Simulation summary

C16H6S6 (C2/c), at 2 GPa by r²SCAN+D3(BJ) -> longest H bond length in the first coordination shell 1.081 Å, change in cell volume -9.621 %
C10H10Cl2CdN6O2 (P-1), +1.2% equibiaxial strain in (001) by HSE06+D3 -> longest H bond length in the first coordination shell 1.084 Å
C6H10Cl4N4Sn (P-1), external pressure of 4 GPa by HSE06+D3 -> longest H bond length in the first coordination shell 1.077 Å, change in cell volume -19.69 %
C4H10NO5Re (Pca2_1), external pressure of 1.5 GPa by r²SCAN+D3(BJ) -> longest H bond length in the first coordination shell 1.097 Å, change in cell volume -7.033 %
C8H28F6N2O4V2 (P-1), at 2 GPa by r²SCAN+D3(BJ) -> longest H bond length in the first coordination shell 1.086 Å, change in cell volume -8.261 %
GeH3Cl (Cmc2_1), +1% equibiaxial strain in (001) by HSE06+D3 -> longest H bond length in the first coordination shell 1.515 Å, strain component in the direction normal to (001) -0.654 %
C15H15N3O2 (P-1) by rVV10 -> longest H bond length in the first coordination shell 1.102 Å
C3H3N7S3 (P-1), external pressure of 3 GPa by HSE06+D3 -> longest H bond length in the first coordination shell 1.091 Å, change in cell volume -16.25 %
C6H16O14 (P-1), external pressure of 0.5 GPa by HSE06+D3 -> longest H bond length in the first coordination shell 1.003 Å, change in cell volume -1.461 %
C31H19N3 (Cc), external pressure of 3 GPa by rVV10 -> longest H bond length in the first coordination shell 1.091 Å, change in cell volume -13.15 %
C18H10Cl2O2S2 (P-1) by r²SCAN+D3(BJ) -> longest H bond length in the first coordination shell 1.091 Å
C6H6Cl6FeO9Ru2 (P-1), external pressure of 1 GPa by r²SCAN+rVV10 -> longest H bond length in the first coordination shell 0.994 Å, change in cell volume -5.408 %